Calculated properties

When MnFeGa [Pnma] is calculated with DFT (r2SCAN), the volume is 13.2 Å³/atom.
We ran DFT (r2SCAN) on Er₂MgSi₂ [P4/mbm] and found that its volume is 21.0 Å³/atom.
We ran r²SCAN+rVV10 on Ba₄Bi₂O [I4mm] and found that its volume is 37.1 Å³/atom.
When In₅P₃S₃ [Pmm2] is calculated with r²SCAN+rVV10, the volume is 26.2 Å³/atom.
When BaGeS₃ [P2₁/c] is calculated with r²SCAN+rVV10, the volume is 26.5 Å³/atom.
When L1₀-ordered AgAu is calculated with DFT (r2SCAN), the volume is 17.4 Å³/atom.
When La₂AuZnGe₂ [Pmm2] is calculated with DFT (r2SCAN), the volume is 23.7 Å³/atom.
We ran DFT (r2SCAN) on CrB-type yttrium monosilicide and found that its volume is 21.7 Å³/atom.